formula	symmetry	case	theory	result
Al₂VZr	P4/mmm	-	r2SCAN	density ρ 4.908 g/cm3; average nearest-neighbour interatomic distance 2.766 Å; a 2.849 Å; cell parameter along the c axis 8.176 Å; average distance from the Zr site to its 12 nearest neighbors 2.955 Å
Ga₂CaTe₄	P4̄2m	-	r2SCAN	density ρ 4.430 g/cm3; average nearest-neighbour interatomic distance 2.707 Å; a 5.985 Å; cell parameter along the c axis 7.219 Å; average distance from the Ca site to its 4 nearest neighbors 3.048 Å
Ga₇P₂As₄Sb	R3m	-	r2SCAN	density ρ 5.046 g/cm3; average nearest-neighbour interatomic distance 2.429 Å; a 4.011 Å; cell parameter along the c axis 68.84 Å; average distance from the Ga site to its 4 nearest neighbors 2.458 Å
NbW₄Ta₂	R3̄m	-	r2SCAN	density ρ 16.97 g/cm3; average nearest-neighbour interatomic distance 2.748 Å; a 4.542 Å; cell parameter along the c axis 19.55 Å; average distance from the Nb site to its 8 nearest neighbors 2.786 Å
Li₃Ca₂	P3̄m1	-	r2SCAN	density ρ 1.072 g/cm3; average nearest-neighbour interatomic distance 2.997 Å; a 4.612 Å; cell parameter along the c axis 8.493 Å; mean radius of the first coordination shell around the lithium site 3.032 Å
YTlS₂	R3m	-	HSE06	density ρ 5.625 g/cm3; average nearest-neighbour interatomic distance 2.858 Å; a 4.003 Å; cell parameter along the c axis 22.81 Å; average distance from the Tl site to its 6 nearest neighbors 3.271 Å
SbSeO	I4/mmm	-	r2SCAN	density ρ 6.241 g/cm3; average nearest-neighbour interatomic distance 2.308 Å; a 3.880 Å; cell parameter along the c axis 15.32 Å; mean radius of the first coordination shell around the selenium site 2.342 Å
AlCuY₂	P4/mmm	-	r2SCAN	density ρ 5.015 g/cm3; average nearest-neighbour interatomic distance 3.039 Å; a 3.472 Å; cell parameter along the c axis 7.371 Å; average distance from the Cu site to its 8 nearest neighbors 3.008 Å
RhTiAs	F4̄3m	-	r2SCAN	density ρ 7.448 g/cm3; average nearest-neighbour interatomic distance 2.538 Å; a 5.860 Å; average distance from the Rh site to its 8 nearest neighbors 2.538 Å
K₂H₂IBr₃	P3m1	-	r2SCAN	density ρ 2.400 g/cm3; average nearest-neighbour interatomic distance 2.128 Å; a 5.196 Å; cell parameter along the c axis 13.23 Å; average distance from Br to the nearest atom 1.685 Å; average distance from I to the nearest atom 1.951 Å
GaAl₂Ag₃O₆	C2/m	-	r2SCAN	density ρ 6.639 g/cm3; average nearest-neighbour interatomic distance 1.973 Å; a 5.049 Å; length of lattice vector b 8.745 Å; cell parameter along the c axis 6.382 Å; conventional-cell β 105.3 deg
Ru₂Ni₂SrBaGe₄	C222	-	r2SCAN	density ρ 6.999 g/cm3; average nearest-neighbour interatomic distance 2.583 Å; a 5.754 Å; length of lattice vector b 11.96 Å; cell parameter along the c axis 5.755 Å; average distance from the Sr site to its 16 nearest neighbors 3.487 Å
ZnPd₃	Pm3̄m	+0.75% (001) biaxial strain	r2SCAN	density ρ 10.98 g/cm3; average nearest-neighbour interatomic distance 2.731 Å; shortest center-to-vertex distance in the Zn coordination polyhedron 2.731 Å; longest Zn–neighbour distance in the first coordination sphere 2.758 Å; lattice strain Δd/d0 of the (001) planes -1.268 %
ZnY2	P4/mmm	-	r2SCAN	density ρ 5.103 g/cm3; average nearest-neighbour interatomic distance 3.157 Å; a 3.559 Å; cell parameter along the c axis 12.49 Å; average distance from the Zn site to its 13 nearest neighbors 3.260 Å
Al₂Zn₂Ca	P4/mmm	-	r2SCAN	density ρ 3.928 g/cm3; average nearest-neighbour interatomic distance 2.652 Å; a 4.090 Å; cell parameter along the c axis 5.682 Å; average distance from the Ca site to its 16 nearest neighbors 3.321 Å
AgMg₅	R32	-	r2SCAN	density ρ 3.071 g/cm3; average nearest-neighbour interatomic distance 3.055 Å; a 5.369 Å; cell parameter along the c axis 14.91 Å; average distance from the Ag site to its 12 nearest neighbors 3.074 Å
CdSrNBr	R3̄m	-	r2SCAN	density ρ 5.770 g/cm3; average nearest-neighbour interatomic distance 2.631 Å; a 3.788 Å; cell parameter along the c axis 40.84 Å; average distance from the Cd site to its 3 nearest neighbors 2.435 Å
CuHg₃	I4/mmm	-	r2SCAN	density ρ 13.76 g/cm3; average nearest-neighbour interatomic distance 3.033 Å; a 4.367 Å; cell parameter along the c axis 8.419 Å; average distance from the Hg site to its 12 nearest neighbors 3.051 Å
Li₂Be₂PBi	P4mm	-	r2SCAN	density ρ 4.684 g/cm3; average nearest-neighbour interatomic distance 2.461 Å; a 3.870 Å; cell parameter along the c axis 6.436 Å; average distance from the Bi site to its 4 nearest neighbors 2.549 Å
Rh₂CuYC	P4/mmm	-	r2SCAN	density ρ 8.678 g/cm3; average nearest-neighbour interatomic distance 2.232 Å; a 4.172 Å; cell parameter along the c axis 4.071 Å; average distance from the Cu site to its 2 nearest neighbors 2.036 Å
In₃TlH₄Se₄	P1	-	r2SCAN+D3(BJ)	density ρ 4.832 g/cm3; average nearest-neighbour interatomic distance 2.008 Å; a 4.050 Å; length of lattice vector b 7.018 Å; cell parameter along the c axis 11.20 Å; mean radius of the first coordination shell around the selenium site 2.699 Å
Pt2Pd2Co3Ni	C2/m	-	r2SCAN	density ρ 13.10 g/cm3; average nearest-neighbour interatomic distance 2.641 Å; a 9.092 Å; length of lattice vector b 5.376 Å; cell parameter along the c axis 5.380 Å; conventional-cell β 126.1 deg
PbCaAgLiBr₆	R3	-	r2SCAN	density ρ 4.660 g/cm3; average nearest-neighbour interatomic distance 2.811 Å; a 7.253 Å; cell parameter along the c axis 19.75 Å; average distance from Li to its 6 nearest neighbors 2.803 Å; average distance from Ag to its 6 nearest neighbors 2.901 Å
InCu₂Mg₃	P4/mmm	+1.5% (001) biaxial strain	r2SCAN	density ρ 4.927 g/cm3; average nearest-neighbour interatomic distance 2.778 Å; shortest center-to-vertex distance in the In coordination polyhedron 3.145 Å